Calculations on wurtzite-type Al₀.₇₅Sc₀.₂₅N containing Zr at 6.25% of cation sites and charge-balancing cation vacancies at 2.08% of cation sites (cell relaxed to zero stress, single Al₃₂Sc₁₂Zr₃N₄₈ SQS, all units switched together via the layered hexagonal phase) with DFT (PBEsol) (remark: not checked against measurements) yield a ferroelectric switching barrier of 57.5 meV per formula unit, a total energy change on polarization reversal with the dopant configuration frozen of 8.6 meV per formula unit and a Ps = ΔP/2 along the c axis of 99.1 μC/cm2.
With DFT (LDA), we obtain for polar orthorhombic (Pca21) Hf0.5Zr0.5O2 with Ce on 6.25% of the cation sites ((001) film at -2% biaxial strain, one quasi-random Hf15Zr15Ce2O64 cell, uniform polarization reversal with oxygen crossing the cation planes, through Pbcm) (remark: not checked against measurements) a ferroelectric switching barrier of 126.6 meV per formula unit, a total energy change on polarization reversal with the dopant configuration frozen of -0.3 meV per formula unit and a Ps = ΔP/2 along the c axis of 68.9 μC/cm2.
Calculations on Pca2_1 HfO₂:(La,Ce) with 12.5% La and 6.25% Ce on the cation sublattice and 3.12% charge-compensating V_O on the O sublattice (fully relaxed, one Hf₂₆La₄Ce₂O₆₂ SQS, lowest unconstrained polarization switching pathway found for 32 f.u.) with DFT (r2SCAN) (remark: not checked against measurements; the polar phase is strongly distorted) yield a ferroelectric switching barrier of 19.9 meV per formula unit.
Calculations on polar orthorhombic (Pca21) ZrO2 with Ge on 6.25% of the cation sites ((001) film at -1% biaxial strain, one quasi-random Zr30Ge2O64 cell, uniform polarization reversal with oxygen crossing the cation planes, through Pbcm) with HSE06 on r²SCAN+rVV10 geometries (remark: not checked against measurements) yield a ferroelectric switching barrier of 175.3 meV per formula unit.
With DFT (r2SCAN), we obtain for wurtzite Ga0.75Sc0.25N with Lu on 8.33% of the cation sites (stress-free, one quasi-random Ga32Sc12Lu4N48 cell, uniform polarization reversal through the layered hexagonal structure) (remark: not checked against measurements) a ferroelectric switching barrier of 224.5 meV per formula unit, a total energy change on polarization reversal with the dopant configuration frozen of 7.3 meV per formula unit and a Ps = ΔP/2 along the c axis of 114.6 μC/cm2.
With DFT (LDA), we obtain for Y-doped polar orthorhombic Hf₀.₅Zr₀.₅O₂ (Pca2₁) with Y on 6.25% of cation sites and charge-compensating vacancies on 1.56% of O sites ((001) film with εxx = εyy = -2% in the film plane, one Hf₁₅Zr₁₅Y₂O₆₃ SQS supercell, all polar units switched together via the tetragonal phase) (remark: not checked against measurements) a ferroelectric switching barrier of 35.5 meV per formula unit, a total energy change on polarization reversal with the dopant configuration frozen of 16.6 meV per formula unit and a Ps = ΔP/2 along the c axis of 55.3 μC/cm2.
Calculations on Gd-doped polar orthorhombic ZrO₂ (Pca2₁) with Gd on 6.25% of cation sites and charge-compensating vacancies on 1.56% of O sites ((111) film with εxx = εyy = -2% in the film plane, one Zr₃₀Gd₂O₆₃ SQS supercell, all polar units switched together via the tetragonal phase) with DFT (PBEsol) (remark: not checked against measurements; the polar phase is strongly distorted) yield a ferroelectric switching barrier of 31.8 meV per formula unit, a total energy change on polarization reversal with the dopant configuration frozen of 22.6 meV per formula unit and a Ps = ΔP/2 along the c axis of 43.1 μC/cm2.
With HSE06 on r²SCAN+rVV10 geometries, we obtain for Ca-doped polar orthorhombic ZrO₂ (Pca2₁) with Ca on 3.12% of cation sites and charge-compensating vacancies on 1.56% of O sites (+1% biaxially strained (001) film, disorder represented by a single Zr₃₁CaO₆₃ SQS, concerted polarization flip, polar and spacer layers exchanging roles) (remark: not checked against measurements) a ferroelectric switching barrier of 32.4 meV per formula unit.
Calculations on Lu,Nb-codoped polar orthorhombic ZrO₂ (Pca2₁) with 6.25% Lu and 6.25% Nb on the cation sites (0 GPa, one Zr₂₈Lu₂Nb₂O₆₄ quasirandom supercell, spatially uniform +P to −P switching, cross-plane oxygen motion through Pbcm) with DFT (PBEsol) (remark: not checked against measurements) yield a ferroelectric switching barrier of 129.9 meV per formula unit, a total energy change on polarization reversal with the dopant configuration frozen of 0.3 meV per formula unit and a Ps = ΔP/2 along the c axis of 66.2 μC/cm2.
With DFT (r2SCAN), we obtain for Pca2₁ ZrO₂ with 6.25% Ce on the cation sites ((001) film with εxx = εyy = -3% in the film plane, one Zr₃₀Ce₂O₆₄ SQS supercell, all polar units switched together via the tetragonal phase) (remark: not checked against measurements) a ferroelectric switching barrier of 36.3 meV per formula unit, a total energy change on polarization reversal with the dopant configuration frozen of 2.9 meV per formula unit and a Ps = ΔP/2 along the c axis of 59.3 μC/cm2.
With HSE06 on r²SCAN+rVV10 geometries, we obtain for Y-doped polar orthorhombic Hf₀.₅Zr₀.₅O₂ (Pca2₁) with Y on 6.25% of cation sites and charge-compensating vacancies on 1.56% of O sites (fully relaxed, one Hf₁₅Zr₁₅Y₂O₆₃ SQS, lowest unconstrained polarization switching pathway found for 32 f.u.) (remark: not checked against measurements) a ferroelectric switching barrier of 39.0 meV per formula unit.
With r²SCAN+rVV10, we obtain for wurtzite GaN with Zn on 16.7% of the cation sites and Ti on 16.7% of the cation sites (stress-free, one quasi-random Ga32Zn8Ti8N48 cell, lowest unconstrained path found for polarization reversal in 48 formula units) (remark: not checked against measurements) a ferroelectric switching barrier of 105.3 meV per formula unit.